Simulation summary

compound	symmetry	system	theory	result
α-Al2O3	R-3c	Ru on Al's site, charge +1, spin 1, about C1 symmetry, nucleus: Al with 6 O at 1.83 to 2.02 Å, 2.85 Å from the atom with the most spin	PBEsol on HSE06 geometries	quadrupole coupling eQVzz/h of ²⁷Al -2.63 MHz; net spin on the atom (in its Voronoi cell) 0.005 electrons
aluminum nitride (AlN)	-	Zr incorporated on the Al sublattice complexed with Zn incorporated on the Al sublattice, charge -1, spin 1/2, about Cs symmetry, nucleus: Al with 4 N at 1.86 to 1.91 Å, 3.32 Å from the atom with the most spin, mean of 2 alike	HSE06	quadrupole coupling eQVzz/h of ²⁷Al -3.43 MHz; field-gradient asymmetry η 0.66; net spin on the atom (in its Voronoi cell) 0.011 electrons; net s spin on the atom (in its PAW sphere) 0.001 electrons; net p spin on the atom (in its PAW sphere) 0.003 electrons; net d spin on the atom (in its PAW sphere) 0.002 electrons
monoclinic HfO2	P21/c	Al on Hf's site next to Ta on Hf's site, charge -1, spin 1/2, about C1 symmetry, nucleus: Al with 6 O at 1.85 to 2.10 Å, part of the defect, 3.76 Å from the atom with the most spin	r2SCAN on HSE06 geometries	quadrupole coupling eQVzz/h of ²⁷Al -2.73 MHz; net spin on the atom (in its Voronoi cell) 0.001 electrons